DFT results

PBE gives a (110) slab of NiAl (nickel monoaluminide) (around 14 angstroms thick, outermost aluminum swapped out for iron) an electron work function of 4.70 eV.
PBEsol gives the (10-10) surface plane of C14 Zn$_{2}$Mg (d$_{slab}$ = 8.9 Å) an electron work function of 3.95 eV.
revPBE gives a (111) slab of Co (cobalt) (around 10 angstroms thick, outermost cobalt swapped out for platinum) an electron work function of 5.01 eV.
r²SCAN gives the (11-20) surface of Cu4Al3 [R-3m] (6.7 Å film) an electron work function of 4.33 eV.
PBE predicts that the (11-20) surface of PbGe3 [P3m1] (6.3 Å film) has an electron work function of 4.61 eV.
r²SCAN gives the (101) surface of Ta2Co [I4/mcm] (7.7 Å film) an electron work function of 4.32 eV.
PBEsol gives the (110) surface plane of TaVC$_{2}$ [P4/mmm] (d$_{slab}$ = 8.6 Å) an electron work function of 3.88 eV.
PBEsol gives the (001) surface plane of B1 cadmium selenide (d$_{slab}$ = 11.3 Å) an electron work function of 5.10 eV.
r²SCAN gives the (010) surface plane of NiFeB$_{2}$ [Pmc2$_{1}$] (d$_{slab}$ = 11.7 Å) (remark: doubtful) an electron work function of 5.17 eV.
PBEsol gives a (100) slab of WNbO$_{4}$ (thickness ≈ 10 Å, indexed as {110} in the underlying tetragonal cell, Se substituted for the outermost O) an electron work function of 4.55 eV.
Experiment gives the (001) surface of Cu (Fm-3m) a work function of 4.6 eV (single crystal, (001) face). PBEsol predicts that the (001) surface plane of Cu (copper) (d$_{slab}$ = 3.6 Å) has an electron work function of 4.78 eV.
PBE predicts that the (110) surface plane of GaRuZrMg [F-43m] (d$_{slab}$ = 4.5 Å) has an electron work function of 3.59 eV.